Calculated properties

With r2SCAN+D3, we obtain for KAl₃S₂O₁₄H₆ (R3̄m) a bulk modulus B of 70 GPa. When V2O3 (R-3c) is measured, the bulk modulus is 173.5 GPa. Calculations on corundum-type V₂O₃ (R3̄c) with vdW-DF3-opt2 yield a bulk modulus B of 244 GPa.